Within r2SCAN, the AgYS2(11-20) surface [P3m1] (8.0 Å thick film) is found to have an electron affinity χ of 2.76 eV.
A 2D sheet of SnMgAt4 [C2/m] (2 ML) was studied in HISS+SOC, where its electron affinity χ equals 3.35 eV.
the ordered In0.4Al0.6P0.8Sb0.2(11-20) surface [R3m] (4.1 Å thick film) was studied in r2SCAN, where its electron affinity χ equals 3.57 eV.
A 2D sheet of InAgP2Se6 [P-31c] (4 ML) was studied in r²SCAN+rVV10, where its electron affinity χ equals 4.60 eV.
the NiPt2Ti3Ge3(11-20) surface [P3m1] (4.1 Å thick film) was studied in r²SCAN+rVV10, where its electron affinity χ equals 4.12 eV.
Within r2SCAN, the ScCa2SbO6(010) surface [P21/c] (5.6 Å thick film) is found to have an electron affinity χ of 2.69 eV.
Within rVV10, a 2D sheet of SbAsTe3 [Pnma] (number of layers: 1) is found to have an electron affinity χ of 4.33 eV.
The (010) facet of strontium zincate (SrZnO2) [Pna21] (10.8 Å thick film) was studied in vdW-DF-cx, where its electron affinity χ equals 1.62 eV.